With HSE06 hybrid DFT, we obtain for MgZn2CdSTe3 [Pm, no. 6] a theoretical density of 4.872 g/cm^3, an average nearest-neighbour interatomic distance of 2.548 angstrom, a unit-cell edge length a of 7.515 angstrom, a b-axis length of 4.353 angstrom, a lattice constant c of 7.530 angstrom and a cell angle beta (conventional cell) of 109.2 °.

Calculations on LaScZn4 [P6/mmm] with HSE12+SOC yield a computed band gap of 0.00 eV.

Calculations on Nb2O5 [C2/m, no. 12] (uniaxial strain ∥ [100]: +0.8%) with DFT (PBEsol) yield a lowest zone-center optical phonon frequency (negative if imaginary) of 86.95 cm⁻¹, a mean high-frequency relative permittivity of 4.249 and a static refractive index n(0) averaged over directions of 2.061. When unstrained Nb2O5 (B, C2/c) is measured, the refractive index is 2.64 (at 632.8 nm).

Calculations on Hf2RuN3 [Immm, no. 71] with rev-vdW-DF2 yield an electronic density of states near the Fermi level (within about 0.2 eV) of 0.250 states/eV per atom.

With HSE06 hybrid DFT, we obtain for MgLaNO [Pmc21] an effective mass of electrons of 0.36 mₑ.

Calculations on ZnAlAsS [R3m, no. 160] with DFT (PBEsol) yield a bulk modulus K of 73 GPa.

Calculations on CdHg2ZnTe4 [Pmm2, no. 25] with PBEsol+D3 (remark: without LO-TO splitting) yield a top zone-centre optical mode of 190 cm⁻¹.

Calculations on ZrRh2 [Fd-3m, no. 227] with rSCAN yield an electronic density of states near the Fermi level (within about 0.2 eV) of 1.002 states/eV per atom.